Computed values

formula, functional, energy from the start [eV]
"bulk Si + 2 C − 4 Si (q = −2, config. 059291)", PBEsol, -2.12